DFT results

Compound & Symmetry & System & Method & Remark & Result \\
\hline
aqueous oxidation of the Si-Si bond of SiH(OSiH3)(SiH3)-SiH3 (a cluster model of silicon's native oxide) by H2O2 & - & 3 further explicit waters, etchant at 1 mol/L, multistep oxidation & r2SCAN-D4/SMD//B3LYP-D4 & this method missed its lab check & largest free energy barrier at 25 °C measured from the reactants or any preceding minimum 60.5 kJ mol⁻¹; log10(k$_{Eyring}$/s⁻¹) per bond at 25 °C with 1 mol/L etchant 2.2 \\
substitutional nitrogen impurity (N_O) in amorphous In-Ga-Zn-O of composition In:Ga:Zn = 1:3:2 & - & at an O site originally bonded to Ga at 1.87 Å, In at 2.07 Å, In at 2.07 Å, Fermi level at the conduction band minimum, against ½N2 and ½O2 & HISS & a learned potential made the glass; not checked against measurements, and a related check on crystals missed; one site in one model & formation energy at charge +1 7.40 eV; formation energy at charge -1 3.96 eV \\
Ca$_{2}$MgPt$_{2}$ & Immm & - & RPBE & - & unit-cell edge length a 4.3733 Å; cell length b 5.9409 Å; cell parameter along the c axis 8.9389 Å \\
Si$_{3}$N$_{4}$ on (001)-oriented Si & - & Si atom (bonded to 4 Si at 2.35 to 2.38 Å; 9.3 Å into the Si from the interface) in a stack & HSE06 ΔSCF & atoms' shifts narrowly missed their lab check; one small model of the interface; the frozen core made Si's shifts 12% too large in test molecules & core-level shift (CLS) of Si 2p from its mean binding energy at interior sites of the silicon layer 0.00 eV \\
NbO(C$_{4}$H$_{4}$O$_{6}$)(OH)$_{2}$⁻ (aq) & - & octahedral, singlet, ligand bound by 1 alcohol OH and 2 carboxyl O, protonated at alcohol O and coordinated alcohol O; ligand, in any protonation state: L-tartrate & B3LYP-D4/C-PCM with 12 explicit outer waters & - & average Nb–O bond distance for coordinated carboxy groups 2.115 Å; mean bond length from Nb to the ligand's alcohol OH 2.359 Å; ⟨r(Nb–O$_{oxo}$)⟩ 1.756 Å; average niobium–hydroxide bond distance 1.950 Å; count of donated hydrogen bonds to outer-sphere water 3; number of hydrogen bonds donated to the solute by outer-shell water molecules 8 \\
Pt & Fm$\bar{3}$m & F in an interstitial site at the intrinsic (111) stacking fault & RPBE on r2SCAN geometries & not checked against measurements & E$_{seg}$ at the most favorable fault site, negative for attraction to the fault -0.948 eV \\
F-43m phase of InAs with Zn-for-In substitution at 6.25% of the In positions (doping level 1.1×10²¹ cm⁻³) & - & periodic array of neutral dopants, at the undoped r2SCAN+rVV10 lattice, no spin-orbit coupling & r2SCAN & not checked against measurements & Fermi level position below the VBM in a rigid-band model of the undoped host with the same number of holes 0.282 eV; density of states at the Fermi energy for a rigid-band model of the pristine host with equal hole density 6.3e+21 per eV per cm³ \\
low-density a-InGaZnO$_{4}$ (4.75 g/cm³) with interstitial O & - & at a site where it rests at charge 0 as a peroxide ion, with O bonded to Zn at 1.95 Å, In at 2.15 Å, and O bonded to Zn at 2.12 Å, In at 2.29 Å, In at 2.31 Å & r2SCAN & a learned potential made the glass; not checked against measurements, and a related check on crystals missed; one site in one model & transition level (0/2−) above E$_{v}$ 0.72 eV \\
the second transition state in the aqueous cleavage of the Sn-O bond of Sn(OH)3-OSn(OH)3 (a cluster model of SnO2) by HBr & - & 3 further explicit waters, etchant at 1 mol/L, its parts already together, a path on which the metal first binds the new group; at this point: Sn-O breaks & B3LYP-D4/C-PCM & - & distance between the central Sn and the leaving O 3.158 Å; magnitude of the imaginary wavenumber 47 cm-1 \\
a-SiO$_{2}$ with an OH site density of 4.1 sites/nm² & - & reaction O-H* + HfCl4 → O-HfCl3* + HCl, 1.45 nm² cell, gas at 10 Pa & transition-state theory on r2SCAN+rVV10 & this method missed its lab check on sticking probabilities; one patch of a glass that a learned potential made; the slab has a lower form & log10 of the net turnover frequency in s⁻¹ at 150 °C, neglecting competing reactions 4.2; log10 of the net turnover frequency in s⁻¹ at 250 °C, neglecting competing reactions 4.1; log10 of the net turnover frequency in s⁻¹ at 350 °C, neglecting competing reactions 4.0; log10 of the net turnover frequency in s⁻¹ at 450 °C, neglecting competing reactions 3.9 \\
4H-SiC & - & Nb-on-Si substitution, on the quasi-cubic site of Si, net spin 1 μB at charge 0 and 2 μB at charge -1 & HSE06 & such values missed their lab check & E(q = 0, R$_{eq}$ of q = -1) − E(q = 0, R$_{eq}$ of q = 0) 0.37 eV; Huang–Rhys S of the final charge state 0 after a vertical transition at the geometry of charge state -1 8.9; ħΩ (charge 0, 0/-1 configuration coordinate) 34 meV; E(q = -1, R$_{eq}$ of q = 0) − E(q = -1, R$_{eq}$ of q = -1) 0.34 eV; Huang–Rhys S of the final charge state -1 after a vertical transition at the geometry of charge state 0 8.4; ħΩ (charge -1, 0/-1 configuration coordinate) 33 meV \\
GaN & - & Fe-on-Ga substitution, charge 0, spin 5/2, about C3v symmetry, nucleus: Ga with 4 N at 1.94 to 1.95 Å, 3.19 Å from the atom with the most spin, mean of 6 alike & r2SCAN on HSE06 geometries & the sign means little, as η is near 1 & nuclear quadrupole coupling constant (NQCC) of gallium-69 -2.02 MHz \\
gas-phase reaction Co(CO)2(NO)(py) → Co(CO)2(NO) + pyridine & - & py: pyridine & a collision-limit estimate on ωB97M-V//PBE0-D3(BJ) & not checked against measurements; spin-contaminated & upper bound on log10(k∞/s⁻¹) at 200 °C 7.5; upper bound on log10(k∞/s⁻¹) at 300 °C 9.5; upper bound on log10(k∞/s⁻¹) at 400 °C 10.9 \\
third intermediate in the aqueous cleavage of the Si-O bond of SiF3-OSi(OH)F2 (a cluster model of SiO2) by HF with H3O⁺ & - & 3 further explicit waters, etchant at 1 mol/L, its parts already together, associative path; at this point: adduct & B3LYP-D4/C-PCM & - & distance between the central Si and the leaving O 2.020 Å \\
wurtzite AlN & P63mc & Ga on Al's site next to a vacancy of Al, in the lowest form on its migration path & PBEsol & a rival form or path lies close; not checked against measurements & lowest principal value of the defect elastic dipole, q = -3, Fermi energy at the valence-band maximum (expansion positive) -11.3 eV; intermediate principal component of the defect elastic dipole in charge state -3, Fermi energy at the valence-band maximum, positive for a defect that expands the host 23.2 eV; P$_{max}$(q = -3, E$_{F}$ = E$_{VBM}$), largest eigenvalue of the elastic dipole tensor (positive = expansion) 23.2 eV \\
an adlayer of PF3 on Ru/Si-terminated CsCl-type RuSi(110) & - & 0.97 nm² cell & harmonic free energies on r2SCAN+rVV10//rev-vdW-DF2 & not checked against measurements; rough, and ignores reactions & equilibrium coverage at 200 °C and 10 Pa PF$_{3}$ 4.1 per nm²; equilibrium coverage at 300 °C and 10 Pa PF$_{3}$ 4.1 per nm²; equilibrium coverage at 400 °C and 10 Pa PF$_{3}$ 3.1 per nm² \\